At the r2SCAN+rVV10 level, the reaction NH3(g) → NH2* + H* (dissociative adsorption) at two bonded surface atoms (bare Si and bare Si) on Si(110) surface with its remaining dangling bonds terminated by H (1.25 nm² surface cell) shows a ΔE_ZPE of the intrinsic activation barrier (adsorbed state → TS) of -0.20 eV, a difference in zero-point energy between the transition state and the separated reactants of -0.05 eV, a zero-point energy correction to the adsorption energy before reaction of 0.15 eV and a change in zero-point energy from the separated reactants to the product of -0.01 eV.

At the HISS level, a Br substitutional on O in baddeleyite-type HfO2 (O sublattice position coordinated by 3 Hf atoms, mean separation 2.08 Å, total spin magnetization 0 μB (charge state +3), 1 μB (charge state +2)) (remark: it has rearranged away from the named sites; one charge is never the lowest (negative U)) shows a generalized coordinate change ΔQ, charge states +3/+2 of 7.32 amu^½ Å and a largest single-atom relaxation between charge states +3 and +2 of 0.59 angstrom.

At the LAK on r2SCAN geometries level, an O atom (bonded to 1 Ga and 3 Zn at 1.85 to 2.13 Å) in InGaZnO4 (amorphous) (non-defective cell, melt-quench realization 6) (remark: such values missed their lab check; a learned potential made the glass) shows an electric quadrupole coupling constant C_Q of the O-17 nucleus of -2.56 MHz.

According to HSE06, a Bi substitutional on Ga in beta-Ga2O3 in C2/m (lowest formation energy configuration for each q) (remark: not checked against measurements) has a change in defect formation energy at -1.5% volumetric strain under hydrostatic deformation, charge state +2, Fermi level at the VBM of 181 meV, a change in defect formation energy at +1.5% volumetric strain under hydrostatic deformation, charge state +2, Fermi level at the VBM of -181 meV, a change in defect formation energy at -2% biaxial strain in the (001) plane for charge state +2, with the Fermi level at the VBM of 312 meV, a change in defect formation energy at +2% biaxial strain in the (001) plane for charge state +2, with the Fermi level at the VBM of -135 meV, a change in defect formation energy at -1% strain under uniaxial stress along [100], charge state +2, Fermi level at the VBM of 14 meV and a change in defect formation energy at +1% strain under uniaxial stress along [100], charge state +2, Fermi level at the VBM of -14 meV.